AlB2-type CrB2 (P6/mmm); GGA-PBEsol; formation energy per atom: -0.37 eV/atom [measured: formation enthalpy -31 kcal/mol (C32, hexagonal)]
Sc$_4$Pd$_2$CuIn (R-3m); r²SCAN; formation energy per atom: -0.66 eV/atom
Ni$_{10}$AlGaAs$_2$ (I4/mmm); DFT-LDA (remark: doubtful: it includes the strain energy of another functional's geometry); formation energy per atom: -0.38 eV/atom
NaLiCuF$_6$ (P312); SevenNet-0 (machine-learned potential); formation energy per atom: -1.91 eV/atom
Hf$_6$Al$_2$N (Fm-3m); GGA-PBEsol; formation energy per atom: -0.59 eV/atom
IrInO$_4$ (P2/c); r²SCAN; formation energy per atom: -1.14 eV/atom
V$_2$Ir$_3$Zn (P4/mmm); optB88-vdW (remark: doubtful: it includes the strain energy of another functional's geometry); formation energy per atom: -0.41 eV/atom
kappa-phase Zr$_9$Mo$_4$O$_3$; WC (remark: doubtful: it includes the strain energy of another functional's geometry); formation energy per atom: -1.17 eV/atom